Simulation summary

- monoclinic HfO$_2$, $\mathrm{Te_{O}}$, on the O site with 3 Hf neighbours at a mean 2.08 Å, net spin 0 μB at charge +2 and 1 μB at charge +1: DFT-HSE06 (remark: it has rearranged away from the named sites; one charge is never the lowest (negative U); the host also self-traps holes; such energies were too low in their lab check) vertical emission energy for recombination of a valence band hole with the defect in charge state +1 1.50 eV, vertical optical transition energy for hole ionization at q = +2 4.88 eV